Computed values

the gas-phase silylation Rh(acac)3 + SiH4 → Rh(SiH3)(acac)2 + Hacac (Hacac: acetylacetone (enol), acac: acetylacetonate) was studied in ωB97M-V//ωB97X-D3(BJ), where its Eckart transmission coefficient for the highest-energy transition state at 100 °C equals 1.5, its Eckart transmission coefficient for the highest-energy transition state at 200 °C equals 1.3, its Eckart transmission coefficient for the highest-energy transition state at 300 °C equals 1.2 and its Eckart transmission coefficient for the highest-energy transition state at 400 °C equals 1.1.